orthorhombic EuAlF5 [Immm, #71] by DFT (r2SCAN) → bulk modulus B 82 GPa
orthorhombic BaGaBi2 [Cmcm, #63] by DFT (r2SCAN) (remark: with most of the surface rearranged) → weighted surface energy of the Wulff shape 0.26 J/m2, area fraction of the dominant facet family in the Wulff shape 42 %, flatness of the minimum-surface-energy crystal shape 1.418, degree of elongation of the equilibrium particle shape 1.38, sphericity of the Wulff shape 0.86, formation energy at a particle size of 5 nm -0.439 eV/atom
tetragonal Fe2Co3 (110) [I4/mmm, #139] by RPBE → adsorption energy of atomic hydrogen at the GGA-RPBE level -0.45 eV
monoclinic RbMn4O8 [C2/m, #12] by DFT (r2SCAN) → mass per unit volume 5.10 g cm⁻³, E_hull (compound itself excluded from the hull) 9 meV per atom, cohesive energy E_c 4.87 eV/atom, DOS at E_F 0.24 per eV per atom